Simulation summary

Compound  System  Theory  Remark  Nearest surface Al distance from adsorbate Rh [Å]  Minimum Rh(ads)-Rh(surf) bond distance [Å]  Nearest surface Rh distance from adsorbate C [Å]  Nearest surface Rh distance from adsorbate Cl [Å]  Rh–C bond length in the adsorbate [Å]  C–O bond length in the adsorbate [Å]
RhCl(CO) adsorbed on the mixed aluminum/rhodium-terminated (110) face of RhAl already covered with 4.0 chlorine atoms per square nanometer  simulation cell of 1.01 nm² in the surface plane  rev-vdW-DF2  the layer rearranges into a higher form than its reference, and a lower one may exist  2.39  2.73  2.10  2.58  1.95  1.18